DFT results

SrLaAlGeO₆ (space group P4mm), ion: H, by: interstitial, directions: 1
functional: a learned potential (on structures that it relaxed and DFT didn't)
ML-potential diffusion barrier for interstitial hydrogen along the most favourable path: 0.38 eV

CaCeV₂O₈ (space group I-4m2), ion: H, by: interstitial, directions: 1
functional: a learned potential (on structures that it relaxed and DFT didn't)
ML-potential diffusion barrier for interstitial hydrogen along the most favourable path: 0.53 eV